Calculated properties

r²SCAN+rVV10 run on In4Te2Se3 (space group C2/m) finished: volume = 27 Å³ per atom
DFT-r2SCAN run on Al₄Mg₈Ca (space group I4/mmm) finished: shear modulus = 29 GPa, Young's modulus = 72 GPa